First-principles data

CaCdBr4, sheet; DFT (PBE); E_vac − E_VBM 7.42 eV
gamma-lithium metaaluminate, (001) facet, slab thickness = 7.9 Å; HSE06@PBE; E_vac − E_VBM 7.63 eV
trigonal GaInN2 (space group P3m1, No. 156), (11-20) facet, slab thickness = 6.7 Å; HSE06@PBE; E_vac − E_VBM 6.16 eV
rhombohedral Ga5PAs4 (space group R3m, No. 160), (11-20) facet, slab thickness = 4.0 Å; DFT-LDA; E_vac − E_VBM 5.34 eV
trigonal GaInS2 (space group P3m1, No. 156), free-standing 2D crystal, layer number N = 1; PBE+D3(BJ) (remark: doubtful); E_vac − E_VBM 6.55 eV
alpha-lithium gallium oxide, (11-20) facet, slab thickness = 7.3 Å; DFT (PBEsol); E_vac − E_VBM 5.84 eV
brannerite-type cadmium metavanadate, (010) facet, slab thickness = 5.3 Å; DFT (PBEsol); E_vac − E_VBM 7.00 eV
rutile germanium oxide (space group P42/mnm, No. 136), (110) facet, slab thickness = 12.5 Å; r2SCAN+D3(BJ)-ATM; E_vac − E_VBM 8.27 eV